DFT results

Crystal	Symmetry	System	Functional	Remark	Result
4H-Au	P63/mmc	started as P63/mmc	hybrid DFT (HSE06)	doubtful: it includes the strain energy of another functional's geometry	structural energy difference ΔE relative to the fcc phase 15.26 meV atom⁻¹
O4SbSc	P2/c	-	DFT (LDA)	-	CBM effective mass 0.50 m₀